Computed values

Q: What does r2SCAN meta-GGA give for Ba₃Ir₂Sn₄ in #12?
A: The real part of the dielectric function at 633 nm is 3.5 and the imaginary permittivity ε″ at 633 nm is 13.

Q: What does r2SCAN meta-GGA give for BaBiO₃ in #148?
A: The real part of the dielectric function at 633 nm is 4.0 and the imaginary permittivity ε″ at 633 nm is 0.04.

Task: estimate the r2SCAN+rVV10 result for C₁₄H₁₆AuS₆ in #2.
Answer: real part of the dielectric function at 633 nm 4.2 and imaginary permittivity ε″ at 633 nm 0.15

Task: estimate the r2SCAN meta-GGA result for Y₄COS₂ in #10.
Answer: real part of the dielectric function at 633 nm -0.19 and imaginary permittivity ε″ at 633 nm 2.7

Task: estimate the r2SCAN meta-GGA result for Sr₃InAlSn₂ in #44.
Answer: real part of the dielectric function at 633 nm 11 and imaginary permittivity ε″ at 633 nm 16

Q: What does r2SCAN+rVV10 give for VMoS₄ in #187?
A: The real part of the dielectric function at 633 nm is 16 and the imaginary permittivity ε″ at 633 nm is 7.4.

Q: What does r2SCAN meta-GGA give for CaAgAu₂ in #59?
A: The real part of the dielectric function at 633 nm is -17 and the imaginary permittivity ε″ at 633 nm is 11.

Task: estimate the r2SCAN meta-GGA result for Au₄InP₁₀ in #160.
Answer: real part of the dielectric function at 633 nm 16 and imaginary permittivity ε″ at 633 nm 6.6

Q: What does r2SCAN meta-GGA give for ErMo₂Al₄ in #139?
A: The real part of the dielectric function at 633 nm is 0.73 and the imaginary permittivity ε″ at 633 nm is 19.

Q: What does r2SCAN meta-GGA give for Y4SnGeC in Cmcm?
A: The real part of the dielectric function at 633 nm is 8.1 and the imaginary permittivity ε″ at 633 nm is 18.

Q: What does r2SCAN meta-GGA give for TiPd₈Zn₂ in #71?
A: The real part of the dielectric function at 633 nm is -4.4 and the imaginary permittivity ε″ at 633 nm is 32.

Q: What does r2SCAN+rVV10 give for Ag₂Te₃ in #71?
A: The real part of the dielectric function at 633 nm is -7.2 and the imaginary permittivity ε″ at 633 nm is 2.9.

Q: What does r2SCAN meta-GGA give for CuTi2S4 in R-3m?
A: The real part of the dielectric function at 633 nm is 6.5 and the imaginary permittivity ε″ at 633 nm is 12.

Q: What does r2SCAN meta-GGA give for La4Ir3 in I-43d?
A: The real part of the dielectric function at 633 nm is 5.8 and the imaginary permittivity ε″ at 633 nm is 20.

Task: estimate the r2SCAN meta-GGA result for L10 NiCu.
Answer: real part of the dielectric function at 633 nm -7.1 and imaginary permittivity ε″ at 633 nm 17

Q: What does r2SCAN meta-GGA give for ZrPd₆Pt in #123?
A: The real part of the dielectric function at 633 nm is 5.8 and the imaginary permittivity ε″ at 633 nm is 32.